PbAl2GeO6 (space group C2/c) was studied in r²SCAN shifted to the HSE06 gap, where its n (λ = 589 nm, E nearly ⊥ bc) equals 1.82, its RI at 589 nm (along b) equals 1.83 and its n (λ = 589 nm, E at 9° to c) equals 1.89. Within r²SCAN shifted to the HSE06 gap, Mg3PdO2(BO3)2 (space group C2/m) is found to have an index of refraction at 42° to the a-axis for a wavelength of 589 nm of 2.21, a RI at 589 nm (along b) of 2.33 and a n (λ = 589 nm, E at 43° to c) of 2.47. Mg2Ga2Se4S (space group P-3m1) was studied in r²SCAN+rVV10 shifted to the HSE06 gap, where its refractive index perpendicular to the c axis at 589 nm equals 2.57 and its index of refraction along c at a wavelength of 589 nm equals 2.74. Within r²SCAN+rVV10 shifted to the HSE06 gap, C8H14O10 (space group No. 14) is found to have a n (λ = 589 nm, E nearly ⊥ bc) of 1.52, a n (λ = 589 nm, E at 5° to c) of 1.61 and a RI at 589 nm (along b) of 1.63. Within r²SCAN shifted to the HSE06 gap, YGe2NbO8 (space group No. 119) is found to have a refractive index perpendicular to the c axis at 589 nm of 2.02 and an index of refraction along c at a wavelength of 589 nm of 2.13. Within r²SCAN shifted to the HSE06 gap, Sr10MgRu4O20 (space group No. 87) is found to have a refractive index perpendicular to the c axis at 589 nm of 1.85 and an index of refraction along c at a wavelength of 589 nm of 2.32. Within r²SCAN shifted to the HSE06 gap, CoGeS (space group No. 14) is found to have an index of refraction at 51° to the a-axis for a wavelength of 589 nm of 4.50, a RI at 589 nm (along b) of 5.16 and a n (λ = 589 nm, E at 28° to c) of 5.07. Rb2NaFeO4 (space group No. 5) was studied in r²SCAN+U shifted to the HSE06 gap, where its RI at 589 nm (along b) equals 1.86, its index of refraction at 5° to the a-axis for a wavelength of 589 nm equals 1.89 and its refractive index at 589 nm for light polarized nearly perpendicular to the ab plane equals 2.05. Ac2SF4 (space group No. 166) was studied in r²SCAN shifted to the HSE06 gap, where its refractive index perpendicular to the c axis at 589 nm equals 1.93 and its index of refraction along c at a wavelength of 589 nm equals 1.90. C12H14Cl2N2Zn (space group No. 15) was studied in r²SCAN+rVV10 shifted to the HSE06 gap, where its n (λ = 589 nm, E at 26° to c) equals 1.73, its RI at 589 nm (along b) equals 1.74 and its index of refraction at 45° to the a-axis for a wavelength of 589 nm equals 1.90. NaAg2InCl6 (space group R3) was studied in r²SCAN+rVV10 shifted to the HSE06 gap, where its refractive index perpendicular to the c axis at 589 nm equals 1.89 and its index of refraction along c at a wavelength of 589 nm equals 1.86. Within r²SCAN+rVV10 shifted to the HSE06 gap, Ag2HgSiTe2Se2 (space group No. 42) is found to have a refractive index for 589 nm light polarised parallel to the a-axis of 3.03, a RI at 589 nm (along b) of 3.68 and an index of refraction along c at a wavelength of 589 nm of 3.32.